DFT results

(RPA+rSE)@PBEsol//r2SCAN+rVV10 gives the reaction NH2(surface) + HCl(g) → Cl(surface) + NH3(g) on AlN(10-10), with one NH2 on each top Al and one H on each top N, after replacing 4.3 NH2 per nm² by Cl (0.93 nm² supercell) (remark: not checked against measurements) an average ΔE of reaction over the coverage range from zero to the present coverage of -0.98 eV. rev-vdW-DF2//r2SCAN+rVV10 predicts that the reaction Br(g) → Br(surface) on initially clean Si(100)-p(2×2) with buckled dimers after adsorption of 13.5 Br atoms per nm² (1.18 nm² supercell) (remark: r2SCAN+rVV10 missed its lab check on metals; a rebuilt layer, which a real surface needn't reach) has an average ΔE of reaction over the coverage range from zero to the present coverage of -2.83 eV. r2SCAN+rVV10 gives the reaction H2S(g) → S(surface) + H2(g) on S-covered Al(111) at a coverage of 7.3 S atoms/nm², starting from the clean surface (0.83 nm² supercell) (remark: this method missed its lab check; a rebuilt layer, which a real surface needn't reach) an average ΔE of reaction over the coverage range from zero to the present coverage of -1.76 eV. rev-vdW-DF2//r2SCAN+rVV10 gives the reaction N(surface) + 3 HF(g) → 3 F(surface) + NH3(g) on rearranged form of bare β-Si3N4(0001), after replacing 2.7 N per nm² by 3 F each (1.50 nm² cell) (remark: not checked against measurements; a rebuilt layer, which a real surface needn't reach; its edge-sharing tetrahedra may be unusually reactive; this coverage is unstable against its neighbours, or a lower structure was missed) an average ΔE of reaction over the coverage range from zero to the present coverage of -6.87 eV and an incremental reaction energy, averaged from 2.0 per nm² up to this coverage of -2.23 eV. r2SCAN+rVV10 predicts that the reaction 1/2 Br2(g) → Br(surface) on Br-covered Cu(110) at a coverage of 2.8 Br atoms/nm², starting from the clean surface (0.72 nm² supercell) (remark: this method missed its lab check) has an average ΔE of reaction over the coverage range from zero to the present coverage of -2.38 eV and an incremental reaction energy, averaged from 1.4 per nm² up to this coverage of -2.41 eV. rev-vdW-DF2//r2SCAN+rVV10 gives the reaction HF(g) → HF(surface, split or whole) on HF-covered hydroxylated monoclinic HfO2(-111) (terminal OH 2.3 nm⁻², bridging OH 2.3 nm⁻², HF 4.6 nm⁻²) (1.31 nm² supercell) (remark: not checked against measurements; a rebuilt layer, which a real surface needn't reach) an average ΔE of reaction over the coverage range from zero to the present coverage of -1.62 eV and an incremental reaction energy, averaged from 3.1 per nm² up to this coverage of -1.59 eV.